Simulation summary

the indium scandium zinc oxide InScZnO<sub>4</sub> (R3m) (under biaxial strain of +2% in the (0001) plane, other dimensions fixed) was studied in PBEsol, where its ΔE vs. the undeformed cell equals 10.86 meV per atom and its average in-plane stress (tensile positive) equals 7.334 GPa.